Relaxed structures from a DFT study of these cases:
- (1,3-cyclohexadiene)(p-cymene)ruthenium adsorbed on amorphous MoO3 with 4.1 OH per nm² (a model of molybdenum's native oxide)
- the reaction O-H* + Ru(cymene)(chd) → O-Ru(cymene)(chd·H)* (Ru(cymene)(chd) = (1,3-cyclohexadiene)(p-cymene)ruthenium) on amorphous MoO3 with 4.1 OH per nm² (a model of molybdenum's native oxide)
- the reaction Ru(cymene)(chd) → Ru(cymene)* + chd (Ru(cymene)(chd) = (1,3-cyclohexadiene)(p-cymene)ruthenium) on amorphous MoO3 with 4.1 OH per nm² (a model of molybdenum's native oxide)
- the reaction O-H* + Ru(cymene)(chd) → O-Ru(chd)(cymene·H)* (Ru(cymene)(chd) = (1,3-cyclohexadiene)(p-cymene)ruthenium) on amorphous MoO3 with 4.1 OH per nm² (a model of molybdenum's native oxide)
- the reaction Ru(cymene)(chd) → C16H21Ru* + H* (by C-H scission; Ru(cymene)(chd) = (1,3-cyclohexadiene)(p-cymene)ruthenium) on amorphous MoO3 with 4.1 OH per nm² (a model of molybdenum's native oxide)

They can include metastable forms and reference structures, such as a clean host or a free molecule. Learned potentials proposed many of the starting structures, and made any amorphous part.

A slab (C16H28Mo24O75Ru), relaxed in r2SCAN+rVV10 with the first 43 atoms held:
144
Lattice="13 0 0 -6.5 11.2583 0 0 0 35" pbc="T T F"
O -2.151 4.494 6
O -0.95 9.185 7.228
O 8.567 1.091 7.396
Mo -2.117 4.834 7.626
O -1.539 6.527 7.747
O 6.435 5.624 7.984
O 9.152 5.327 8.115
O -0.499 4.087 8.322
O 10.257 3.019 8.429
O 5.813 8.746 8.506
O 2.169 2.164 8.592
O 3.189 4.625 8.637
Mo -1.074 8.255 8.609
O 0.763 7.199 8.722
Mo 8.963 1.84 8.828
O 2.924 8.847 8.979
O 7.749 3.328 9.081
Mo 7.602 5.463 9.164
O -2.623 8.65 9.317
O 4.824 2.537 9.488
Mo 2.947 3.269 9.6
O 0.022 9.267 9.84
O 9.829 0.616 9.915
O -0.38 1.605 9.936
O 7.693 7.056 9.885
Mo 1.635 8.255 9.87
Mo -0.291 3.282 9.985
O -5.095 9.765 10.029
O 7.378 1.193 10.089
Mo 6.277 8.704 10.109
O -2.503 11.09 10.23
Mo 6.331 2.698 10.397
O 1.331 3.843 10.587
O 6.424 4.612 10.554
O -1.199 6.78 10.633
O 5.244 7.024 10.683
O 5.21 9.742 10.908
Mo -3.538 9.984 10.949
O 9.081 5.018 10.977
O -1.529 3.874 11.064
O 2.178 7.141 11.236
O 3.85 4.557 11.278
O 2.118 9.838 11.312
O 3.046 2.054 11.443
Mo 9.037 0.246 11.624
O 9.105 2.451 11.698
Mo 4.9 5.766 11.89
O -2.706 8.59 11.98
O 5.977 2.433 12.056
Mo 9.678 4.043 12.276
Mo -1.505 7.23 12.257
O -4.084 10.909 12.345
O 7.171 8.302 12.356
O 10.334 0.182 12.669
O 7.568 0.529 12.846
O 0.156 7.739 12.765
O -2.132 5.739 12.944
Mo 2.798 1.719 13.131
O 0.889 2.093 13.067
O 6.109 5.144 13.078
O 3.899 6.674 13.09
Mo 1.956 7.058 13.218
O 11.097 3.063 13.538
O 4.558 0.736 13.61
O 8.596 4.379 13.606
O 1.458 5.576 13.843
O 3.379 3.118 13.855
Mo 6.301 1.165 13.984
Mo 7.11 8.396 14.09
Mo -0.515 2.238 14.265
O -1.876 8.013 14.441
O 2.179 8.183 14.492
O 5.676 9.239 14.638
O 6.591 2.793 14.658
O 12.014 0.658 14.842
O 7.225 6.734 14.847
O -4.476 9.176 14.783
O 2.193 0.798 14.915
Mo 6.764 4.778 14.887
H -2.198 10.749 14.937
H 2.887 9.51 15.054
O 6.575 0.174 15.327
O 3.275 10.328 15.47
O -0.04 3.153 15.633
O 5.383 4.907 15.806
H 8.536 6.852 15.822
O -2.427 10.39 15.822
Mo -2.468 8.376 16.014
H -0.972 4.468 16.051
O 8.092 4.572 16.274
O -1.64 5.157 16.302
Mo 4.92 10.43 16.299
O -3.63 6.88 16.357
Mo -4.326 11.09 16.413
O -6.047 10.699 16.646
H 6.957 1.957 17.008
Mo 9.75 4.696 17.098
O -1.206 8.064 17.065
H 1.743 11.131 17.106
O 4.955 9.037 17.262
O 11.023 0.465 17.421
O 9.999 2.987 17.393
O -3.801 9.338 17.402
O 2.539 0.928 17.635
H 1.183 9.087 17.588
H -4.539 8.8 17.708
C 7.435 1.682 17.94
C 8.147 0.459 18.012
H 6.151 4.003 18.102
H -0.67 2.919 18.31
H 0.08 0.559 18.619
C 1.247 8.855 18.65
O 9.605 5.344 18.664
H 1.457 7.788 18.732
H 3.281 9.468 18.83
Ru 10.095 1.467 18.91
C 7.429 2.547 19.019
C 6.671 3.824 19.041
H 0.267 9.045 19.093
C -0.927 2.358 19.202
H 7.335 4.667 19.247
C 2.048 11.143 19.25
C 2.34 9.66 19.357
C -0.27 1.047 19.523
H 5.931 3.793 19.848
H -2.189 3.885 20.026
H 4.921 10.556 19.961
C 11.517 0.367 20.143
C 8.23 2.156 20.138
H 0.581 1.139 20.212
C 11.215 2.887 20.176
C 8.595 0.798 20.341
H 2.682 8.12 20.813
C 2.49 9.193 20.801
H 8.334 2.849 20.964
H 8.889 0.468 21.324
H 3.315 9.679 21.323
H 1.57 9.37 21.367
C 11.431 0.818 21.584
C 11.262 2.354 21.588
H 10.627 0.337 22.141
H 12.36 0.529 22.091
H 10.363 2.648 22.133
H -0.904 2.843 22.107

A slab (C16H28Mo24O75Ru), relaxed in r2SCAN+rVV10 with the first 43 atoms held:
144
Lattice="13 0 0 -6.5 11.2583 0 0 0 35" pbc="T T F"
O -2.15 4.494 6
O -0.95 9.185 7.229
O 8.567 1.091 7.396
Mo -2.117 4.834 7.626
O -1.539 6.527 7.747
O 6.435 5.624 7.984
O 9.152 5.327 8.115
O -0.499 4.086 8.322
O 10.257 3.019 8.43
O 5.812 8.746 8.506
O 2.169 2.164 8.592
O 3.189 4.625 8.637
Mo -1.074 8.255 8.609
O 0.763 7.199 8.722
Mo 8.962 1.84 8.828
O 2.924 8.847 8.979
O 7.749 3.328 9.081
Mo 7.602 5.463 9.164
O -2.623 8.65 9.317
O 4.824 2.537 9.488
Mo 2.947 3.269 9.6
O 0.022 9.267 9.84
O 9.829 0.616 9.915
O -0.38 1.605 9.937
O 7.693 7.056 9.885
Mo 1.635 8.255 9.87
Mo -0.29 3.282 9.985
O -5.095 9.765 10.029
O 7.378 1.193 10.089
Mo 6.277 8.704 10.109
O -2.503 11.09 10.23
Mo 6.331 2.698 10.397
O 1.331 3.843 10.587
O 6.424 4.612 10.554
O -1.199 6.78 10.633
O 5.244 7.024 10.683
O 5.21 9.742 10.908
Mo -3.538 9.984 10.949
O 9.081 5.018 10.977
O -1.529 3.874 11.064
O 2.178 7.141 11.236
O 3.85 4.557 11.278
O 2.118 9.838 11.312
O 3.023 2.05 11.443
Mo 9.023 0.25 11.622
O 9.069 2.454 11.708
Mo 4.911 5.758 11.882
O -2.694 8.602 11.981
O 5.968 2.448 12.057
Mo 9.671 4.041 12.281
Mo -1.505 7.234 12.257
O 7.198 8.265 12.32
O -4.086 10.902 12.348
O 10.317 0.2 12.673
O 7.525 0.513 12.832
O 0.161 7.725 12.781
O -2.144 5.756 12.941
O 0.83 2.035 13.034
Mo 2.731 1.704 13.128
O 6.127 5.114 13.089
O 3.915 6.651 13.075
Mo 1.941 7.012 13.212
O 11.099 3.098 13.493
O 4.561 0.743 13.597
O 8.617 4.404 13.625
O 1.461 5.506 13.789
O 3.319 3.096 13.863
Mo 6.279 1.179 13.969
Mo 7.095 8.399 14.055
Mo -0.542 2.266 14.272
O -1.88 8.024 14.452
O 2.188 8.078 14.525
O 5.697 9.317 14.5
O 6.579 2.854 14.629
O 7.121 6.729 14.836
O -4.486 9.139 14.788
O 2.167 0.777 14.893
Mo 6.727 4.768 14.901
H -2.242 10.742 14.932
O 11.944 0.743 14.964
H 2.926 9.471 15.004
O 6.571 0.23 15.325
O 3.25 10.31 15.412
O 0.053 3.258 15.52
O 5.302 4.913 15.749
H -0.809 4.739 15.827
O -2.456 10.393 15.822
H 8.475 6.873 15.905
O -1.533 5.37 16.04
Mo -2.5 8.391 16.013
O 7.98 4.663 16.223
Mo 4.861 10.448 16.318
O 10.148 2.99 16.396
O -3.651 6.851 16.359
Mo -4.371 11.103 16.426
Mo 9.9 4.63 16.735
O -6.093 10.772 16.665
H 7.616 1.427 17.138
O -1.243 8.133 17.083
O 5.038 8.953 17.094
H 1.646 10.293 17.242
O -3.86 9.339 17.387
H 1.215 8.047 17.514
O 10.809 0.252 17.578
O 2.533 0.951 17.619
H 2.968 8.279 17.677
H -4.604 8.825 17.719
C 7.74 0.964 18.108
C 2.07 7.925 18.181
C 1.527 10.825 18.177
H 7.23 3.574 18.259
O 9.95 4.754 18.422
H 2.192 6.855 18.357
H -0.153 0.532 18.756
H -1.502 2.674 18.955
Ru 9.726 0.566 19.301
C 7.657 1.729 19.267
C 7.257 3.167 19.268
C 1.704 10.136 19.39
C 1.837 8.636 19.507
H -0.299 8.265 19.558
C 12.418 0.725 19.735
C 11.455 1.884 19.698
H 6.255 3.263 19.697
H 5.11 9.898 19.816
H 7.937 3.775 19.865
C 0.575 8.086 20.187
H 2.693 8.445 20.168
C 4.933 10.906 20.197
H 0.67 7.008 20.329
H 0.25 0.887 20.438
C 7.962 1.068 20.499
C 1.721 10.939 20.572
C 10.614 1.989 20.8
H 10.009 2.887 20.893
H 0.399 8.546 21.162
H 7.976 1.653 21.411
H 1.905 10.477 21.533
C 4.791 10.997 21.7
C 10.881 1.189 22.053
H 4.05 10.287 22.074
H 5.741 10.739 22.188
H 11.678 1.694 22.613
H 10.004 1.202 22.705

A slab (C16H28Mo24O75Ru), relaxed in r2SCAN+rVV10 with the first 43 atoms held:
144
Lattice="13 0 0 -6.5 11.2583 0 0 0 35" pbc="T T F"
O -2.15 4.494 6
O -0.95 9.185 7.229
O 8.567 1.091 7.396
Mo -2.117 4.834 7.626
O -1.539 6.527 7.747
O 6.435 5.624 7.984
O 9.152 5.327 8.115
O -0.499 4.086 8.322
O 10.257 3.019 8.43
O 5.812 8.746 8.506
O 2.169 2.164 8.592
O 3.189 4.625 8.637
Mo -1.074 8.255 8.609
O 0.763 7.199 8.722
Mo 8.962 1.84 8.828
O 2.924 8.847 8.979
O 7.749 3.328 9.081
Mo 7.602 5.463 9.164
O -2.623 8.65 9.317
O 4.824 2.537 9.488
Mo 2.947 3.269 9.6
O 0.022 9.267 9.84
O 9.829 0.616 9.915
O -0.38 1.605 9.937
O 7.693 7.056 9.885
Mo 1.635 8.255 9.87
Mo -0.29 3.282 9.985
O -5.095 9.765 10.029
O 7.378 1.193 10.089
Mo 6.277 8.704 10.109
O -2.503 11.09 10.23
Mo 6.331 2.698 10.397
O 1.331 3.843 10.587
O 6.424 4.612 10.554
O -1.199 6.78 10.633
O 5.244 7.024 10.683
O 5.21 9.742 10.908
Mo -3.538 9.984 10.949
O 9.081 5.018 10.977
O -1.529 3.874 11.064
O 2.178 7.141 11.236
O 3.85 4.557 11.278
O 2.118 9.838 11.312
O 3.019 2.058 11.419
Mo 9.008 0.255 11.615
O 9.069 2.443 11.692
Mo 4.918 5.752 11.891
O -2.7 8.602 11.981
O 5.996 2.461 12.061
Mo 9.672 4.03 12.274
Mo -1.518 7.227 12.257
O 7.176 8.262 12.345
O -4.106 10.906 12.334
O 10.313 0.205 12.648
O 0.153 7.694 12.805
O 7.522 0.496 12.88
O -2.178 5.754 12.916
O 0.799 2.021 12.961
Mo 2.696 1.711 13.097
O 6.104 5.123 13.128
O 3.899 6.653 13.071
Mo 1.923 6.947 13.205
O 4.549 0.82 13.481
O 11.085 3.129 13.512
O 8.584 4.374 13.594
O 1.452 5.404 13.669
O 3.246 3.104 13.859
Mo 6.227 1.166 13.954
Mo 7.122 8.364 14.078
Mo -0.555 2.221 14.222
O -1.949 7.988 14.459
O 6.572 2.821 14.638
O 2.134 7.919 14.61
O 5.691 9.225 14.609
O 11.892 0.649 14.8
O 7.224 6.706 14.835
O -4.477 9.165 14.762
O 2.153 0.751 14.851
Mo 6.822 4.714 14.928
H 2.811 9.25 15
O 3.247 10.129 15.231
O 6.354 0.188 15.347
O 0.106 3.044 15.532
O -1.681 5.19 15.715
O 5.43 4.924 15.824
H -1.619 10.828 15.764
H 8.496 6.814 15.942
Mo -2.538 8.381 16.026
O -2.468 10.366 15.974
O 8.111 4.612 16.196
Mo 4.784 10.414 16.157
Mo -4.426 11.097 16.386
O -3.662 6.855 16.451
O 10.215 2.875 16.612
O -6.161 10.777 16.588
Mo 10.094 4.616 16.727
H 10.497 1.468 16.965
O -1.253 8.084 17.056
O 10.701 0.489 17.227
H 0.327 6.086 17.177
O 4.877 9.109 17.214
O -4.003 9.307 17.358
O 2.453 0.968 17.57
H -4.778 8.781 17.588
H 1 8.342 17.719
H -0.091 3.767 17.796
H 1.584 3.913 18.238
C 0.476 5.773 18.206
O -2.451 5.021 18.381
H -0.511 1.689 18.496
C 0.578 4.297 18.475
H 8.625 6.744 18.798
C 1.158 8.151 18.776
H 2.217 8.318 18.997
C 0.818 6.739 19.136
H -2.559 8.403 19.136
H 11.052 2.465 19.17
C -1.048 1.902 19.423
H 0.581 8.874 19.355
H 1.711 1.771 19.746
H 11.652 0.942 19.845
C 8.911 6.959 19.828
C -2.717 7.593 19.837
C 0.175 4.055 19.906
Ru -1.227 5.899 19.911
H 8.572 4.823 20.043
H 8.191 7.695 20.205
C -0.164 2.666 20.391
C 0.782 6.351 20.517
C 1.131 1.888 20.664
C 8.863 5.669 20.666
C 0.521 4.999 20.873
H 0.898 0.888 21.038
C -1.949 7.609 21.013
H -1.247 8.402 21.241
H -0.699 2.78 21.343
C -2.799 5.375 21.301
H 1.015 7.083 21.282
H 1.754 2.395 21.403
H 8.108 5.746 21.457
H 10.293 4.407 21.787
C -2 6.429 21.816
H 0.455 4.736 21.926
H -1.357 6.315 22.681

A slab (C16H28Mo24O75Ru), relaxed in r2SCAN+rVV10 with the first 43 atoms held:
144
Lattice="13 0 0 -6.5 11.2583 0 0 0 35" pbc="T T F"
O -2.151 4.494 6
O -0.95 9.185 7.228
O 8.567 1.091 7.396
Mo -2.117 4.834 7.626
O -1.539 6.527 7.747
O 6.435 5.624 7.984
O 9.152 5.327 8.115
O -0.499 4.087 8.322
O 10.257 3.019 8.429
O 5.813 8.746 8.506
O 2.169 2.164 8.592
O 3.189 4.625 8.637
Mo -1.074 8.255 8.609
O 0.763 7.199 8.722
Mo 8.963 1.84 8.828
O 2.924 8.847 8.979
O 7.749 3.328 9.081
Mo 7.602 5.463 9.164
O -2.623 8.65 9.317
O 4.824 2.537 9.488
Mo 2.947 3.269 9.6
O 0.022 9.267 9.84
O 9.829 0.616 9.915
O -0.38 1.605 9.936
O 7.693 7.056 9.885
Mo 1.635 8.255 9.87
Mo -0.291 3.282 9.985
O -5.095 9.765 10.029
O 7.378 1.193 10.089
Mo 6.277 8.704 10.109
O -2.503 11.09 10.23
Mo 6.331 2.698 10.397
O 1.331 3.843 10.587
O 6.424 4.612 10.554
O -1.199 6.78 10.633
O 5.244 7.024 10.683
O 5.21 9.742 10.908
Mo -3.538 9.984 10.949
O 9.081 5.018 10.977
O -1.529 3.874 11.064
O 2.178 7.141 11.236
O 3.85 4.557 11.278
O 2.118 9.838 11.312
O 3.033 2.053 11.425
Mo 9.031 0.248 11.63
O 9.078 2.461 11.736
Mo 4.913 5.755 11.885
O -2.684 8.605 12.016
O 6.003 2.425 12.052
Mo -1.458 7.272 12.248
Mo 9.687 4.047 12.286
O -4.115 10.876 12.342
O 7.095 8.231 12.406
O 10.344 0.185 12.657
O 0.184 7.828 12.717
O 7.599 0.504 12.91
O 0.872 1.952 13.04
O -2.06 5.79 13.022
Mo 2.814 1.696 13.118
O 6.09 5.114 13.087
O 3.9 6.675 13.106
Mo 2.007 7.121 13.21
O 4.559 0.765 13.439
O 11.179 3.121 13.441
O 8.695 4.423 13.676
O 3.288 3.13 13.855
O 1.398 5.699 13.887
Mo 6.251 1.129 13.959
Mo 7.103 8.306 14.137
Mo -0.497 2.241 14.22
O 2.199 8.319 14.428
O -1.716 8.043 14.542
O 6.496 2.762 14.611
O -4.279 8.782 14.744
H -1.606 5.551 14.83
O 5.857 9.335 14.85
O 2.37 0.728 14.934
O 11.978 0.701 14.856
Mo 6.571 4.712 14.944
O 7.015 6.656 14.921
H 2.994 9.493 15.096
O 6.345 0.116 15.35
O 0.127 3.207 15.496
O 3.466 10.198 15.627
H -0.766 4.503 15.684
O -1.475 5.213 15.744
O 5.183 4.829 15.837
H 8.505 6.602 15.77
Mo -2.684 8.35 15.904
H -1.511 10.778 15.895
O 10.271 2.886 16.148
O -3.583 6.556 16.13
O -2.342 10.32 16.209
O 7.913 4.405 16.334
H 1.151 6.427 16.372
Mo 5.072 10.555 16.407
Mo -4.198 11.201 16.529
Mo 9.709 4.477 16.602
O -5.975 11.005 16.683
H 3.143 7.861 16.807
H 10.765 1.605 16.929
H 0.185 9.679 16.954
H 2.016 4.196 17.291
C 1.676 6.304 17.315
O -4.12 9.288 17.328
O 11.046 0.747 17.387
O -1.643 7.832 17.423
C 2.796 7.147 17.543
H -5.001 8.934 17.503
H 2.083 11.049 17.508
O 5.223 9.339 17.569
O 2.725 1.089 17.675
H 0.509 4.67 18.035
C 1.566 4.943 17.958
C 0.109 9.366 17.988
O 9.932 4.531 18.264
C -0.83 8.364 18.349
C 1.899 11.043 18.581
H 7.951 0.747 18.847
C 3.32 7.157 18.867
Ru 1.234 7.696 18.92
C 0.972 9.936 18.959
H -1.981 6.171 19.147
H 4.074 7.88 19.15
H 2.853 10.966 19.102
H 3.114 4.258 19.327
C 2.233 4.913 19.346
H -3.575 8.051 19.434
C -0.898 7.868 19.69
C 2.674 6.294 19.789
C -1.895 6.801 20.033
H 1.555 4.486 20.088
C -3.274 7.426 20.276
C 0.91 9.45 20.287
H 8.981 6.639 20.41
C 0.018 8.408 20.628
H 2.943 6.396 20.837
H 1.597 9.839 21.029
H -0.463 5.533 21.065
C -1.476 5.919 21.201
H -3.263 8.048 21.175
H -2.156 5.069 21.273
H 0.034 8.01 21.634
H -1.517 6.454 22.153

A slab (C16H28Mo24O75Ru, net moment 2 μB), relaxed in r2SCAN+rVV10 with the first 43 atoms held:
144
Lattice="13 0 0 -6.5 11.2583 0 0 0 35" pbc="T T F"
O -2.151 4.494 6
O -0.95 9.185 7.228
O 8.567 1.091 7.396
Mo -2.117 4.834 7.626
O -1.539 6.527 7.747
O 6.435 5.624 7.984
O 9.152 5.327 8.115
O -0.499 4.087 8.322
O 10.257 3.019 8.429
O 5.813 8.746 8.506
O 2.169 2.164 8.592
O 3.189 4.625 8.637
Mo -1.074 8.255 8.609
O 0.763 7.199 8.722
Mo 8.963 1.84 8.828
O 2.924 8.847 8.979
O 7.749 3.328 9.081
Mo 7.602 5.463 9.164
O -2.623 8.65 9.317
O 4.824 2.537 9.488
Mo 2.947 3.269 9.6
O 0.022 9.267 9.84
O 9.829 0.616 9.915
O -0.38 1.605 9.936
O 7.693 7.056 9.885
Mo 1.635 8.255 9.87
Mo -0.291 3.282 9.985
O -5.095 9.765 10.029
O 7.378 1.193 10.089
Mo 6.277 8.704 10.109
O -2.503 11.09 10.23
Mo 6.331 2.698 10.397
O 1.331 3.843 10.587
O 6.424 4.612 10.554
O -1.199 6.78 10.633
O 5.244 7.024 10.683
O 5.21 9.742 10.908
Mo -3.538 9.984 10.949
O 9.081 5.018 10.977
O -1.529 3.874 11.064
O 2.178 7.141 11.236
O 3.85 4.557 11.278
O 2.118 9.838 11.312
O 3.038 2.055 11.42
Mo 9.032 0.248 11.63
O 9.078 2.464 11.731
Mo 4.92 5.749 11.883
O -2.678 8.61 12.022
O 6.002 2.413 12.051
Mo -1.457 7.272 12.246
Mo 9.689 4.044 12.282
O -4.118 10.879 12.338
O 7.136 8.25 12.413
O 10.353 0.19 12.648
O 0.174 7.822 12.729
O 7.616 0.508 12.926
O 0.878 1.943 13.035
O -2.063 5.789 13.027
Mo 2.829 1.697 13.112
O 6.106 5.139 13.089
O 3.894 6.67 13.113
Mo 2.018 7.102 13.206
O 4.543 0.757 13.446
O 11.183 3.11 13.436
O 8.702 4.415 13.682
O 3.284 3.135 13.853
O 1.388 5.673 13.854
Mo 6.249 1.118 13.963
Mo 7.122 8.325 14.144
Mo -0.491 2.228 14.208
O 2.174 8.291 14.445
O 6.486 2.748 14.61
O -1.752 8.047 14.559
H -1.646 5.507 14.743
O 11.989 0.683 14.839
O -4.313 8.956 14.789
O 5.8 9.296 14.791
Mo 6.601 4.692 14.935
O 7.057 6.683 14.896
O 2.367 0.747 14.958
H 2.961 9.492 15.044
O 6.311 0.096 15.356
O 0.127 3.2 15.486
H -0.78 4.492 15.618
O 3.433 10.213 15.559
O -1.491 5.201 15.671
H 8.467 6.586 15.775
O 5.233 4.843 15.857
Mo -2.704 8.31 15.936
H -1.545 10.755 15.873
O -3.619 6.547 16.141
O 10.29 2.851 16.164
H 1.235 6.383 16.225
O -2.357 10.294 16.234
O 7.952 4.386 16.345
Mo 5.041 10.523 16.358
Mo -4.223 11.142 16.505
Mo 9.737 4.456 16.598
O -5.997 10.879 16.63
H 3.23 7.772 16.728
H 10.773 1.59 16.893
H 0.16 9.575 16.866
H 1.848 4.124 17.195
C 1.739 6.244 17.175
O 11.048 0.717 17.347
H 2.029 11.038 17.333
C 2.869 7.046 17.444
O -4.1 9.236 17.38
O -1.646 7.73 17.459
H -4.98 8.872 17.535
O 5.129 9.298 17.522
O 2.632 1.015 17.693
C 1.509 4.923 17.866
C 0.13 9.279 17.908
H 0.432 4.762 17.98
O 9.988 4.548 18.26
C -0.805 8.289 18.322
C 1.872 11.033 18.41
H 7.877 0.715 18.675
C 3.381 7.035 18.774
Ru 1.287 7.572 18.835
C 1.007 9.895 18.826
H 2.837 11.014 18.913
H 4.133 7.759 19.06
H 3.081 4.154 19.16
C 2.224 4.833 19.231
H -1.929 6.119 19.252
H -3.495 8.031 19.466
C 2.733 6.183 19.696
C -0.826 7.844 19.685
H 1.556 4.407 19.981
C -1.816 6.795 20.1
C 1.043 9.391 20.145
C -3.182 7.452 20.336
H 9.069 6.681 20.528
C 0.139 8.381 20.564
H 3.015 6.263 20.741
H 1.769 9.787 20.845
H -0.38 5.562 21.175
H -3.145 8.122 21.199
C -1.382 5.975 21.308
H -2.074 5.144 21.444
H 0.19 8.016 21.581
H -1.392 6.565 22.229

A slab (C16H28Mo24O75Ru, net moment 2 μB), relaxed in r2SCAN+rVV10 with the first 43 atoms held:
144
Lattice="13 0 0 -6.5 11.2583 0 0 0 35" pbc="T T F"
O -2.15 4.494 6
O -0.95 9.185 7.229
O 8.567 1.091 7.396
Mo -2.117 4.834 7.626
O -1.539 6.527 7.747
O 6.435 5.624 7.984
O 9.152 5.327 8.115
O -0.499 4.086 8.322
O 10.257 3.019 8.43
O 5.812 8.746 8.506
O 2.169 2.164 8.592
O 3.189 4.625 8.637
Mo -1.074 8.255 8.609
O 0.763 7.199 8.722
Mo 8.962 1.84 8.828
O 2.924 8.847 8.979
O 7.749 3.328 9.081
Mo 7.602 5.463 9.164
O -2.623 8.65 9.317
O 4.824 2.537 9.488
Mo 2.947 3.269 9.6
O 0.022 9.267 9.84
O 9.829 0.616 9.915
O -0.38 1.605 9.937
O 7.693 7.056 9.885
Mo 1.635 8.255 9.87
Mo -0.29 3.282 9.985
O -5.095 9.765 10.029
O 7.378 1.193 10.089
Mo 6.277 8.704 10.109
O -2.503 11.09 10.23
Mo 6.331 2.698 10.397
O 1.331 3.843 10.587
O 6.424 4.612 10.554
O -1.199 6.78 10.633
O 5.244 7.024 10.683
O 5.21 9.742 10.908
Mo -3.538 9.984 10.949
O 9.081 5.018 10.977
O -1.529 3.874 11.064
O 2.178 7.141 11.236
O 3.85 4.557 11.278
O 2.118 9.838 11.312
O 2.948 2.045 11.449
Mo 9.05 0.246 11.634
O 9.11 2.446 11.715
Mo 4.898 5.771 11.892
O -2.681 8.6 12.021
O 6.014 2.457 12.06
Mo -1.488 7.232 12.249
Mo 9.676 4.049 12.286
O 7.218 8.223 12.336
O -4.11 10.874 12.35
O 10.335 0.171 12.7
O 0.156 7.781 12.745
O 7.596 0.532 12.887
O -2.119 5.747 12.963
Mo 2.772 1.71 13.148
O 6.109 5.149 13.06
O 3.906 6.693 13.101
Mo 1.998 7.174 13.22
O 0.839 1.887 13.295
O 4.577 0.81 13.38
O 11.138 3.049 13.506
O 8.618 4.383 13.63
O 3.274 3.161 13.827
Mo 6.247 1.167 13.928
O 1.464 5.786 14.028
Mo 7.216 8.381 14.066
O 2.24 8.436 14.34
Mo -0.562 2.292 14.431
O 5.997 9.5 14.545
O 6.515 2.773 14.625
O -1.755 7.929 14.557
O -4.197 8.949 14.722
Mo 6.609 4.767 14.93
O 7.046 6.759 14.889
O 2.599 0.77 15.006
H 3.517 9.687 15.094
O 11.902 0.829 15.246
O 6.361 0.13 15.307
O 0.069 3.403 15.581
H 9.509 2.488 15.833
O 5.178 4.872 15.764
H 8.405 6.693 15.941
Mo -2.669 8.34 15.917
H -1.381 10.705 15.858
O 3.697 10.084 15.962
O 10.194 3.031 16.243
O -2.2 10.257 16.237
H -0.737 4.506 16.28
O 7.872 4.517 16.308
H 1.481 6.201 16.341
O -3.693 6.652 16.344
Mo 2.511 0.008 16.603
H 3.262 7.902 16.579
H 0.292 9.561 16.739
Mo 5.383 10.496 16.685
O 0.742 0.025 16.812
O -1.382 5.129 16.75
H -1.067 6.046 16.86
Mo 9.589 4.692 16.994
O 6.054 8.997 17.222
C 2.015 6.253 17.285
O -4.071 9.333 17.323
H 2.204 11.114 17.266
C 3.042 7.217 17.387
O -1.492 7.708 17.383
H -5.001 9.041 17.416
H 2.532 4.211 17.514
O 3.099 1.096 17.743
C 0.25 9.314 17.792
C 2.035 4.988 18.109
O 4.825 11.251 18.084
H 7.58 0.836 18.208
C -0.652 8.308 18.239
C 8.285 -0.001 18.261
H 1.012 4.63 18.255
O 9.409 4.563 18.649
C 3.614 7.426 18.673
C 1.038 10.049 18.707
Ru 1.473 7.718 18.805
H 4.288 8.259 18.834
H 9.085 0.263 18.948
H -1.715 6.115 19.233
H -3.361 7.976 19.382
H 3.669 4.586 19.494
C 2.747 5.179 19.466
C -0.671 7.903 19.607
C 3.118 6.625 19.727
C 1.08 9.589 20.039
C -1.627 6.83 20.054
H 2.123 4.807 20.281
C -3.012 7.452 20.273
H -3.731 6.669 20.515
C 0.255 8.521 20.479
H 3.435 6.868 20.736
H 1.757 10.065 20.739
H -2.982 8.168 21.099
H -0.15 5.679 21.166
C -1.164 6.065 21.288
H -1.831 5.219 21.455
H 0.313 8.199 21.51
H -1.192 6.688 22.186
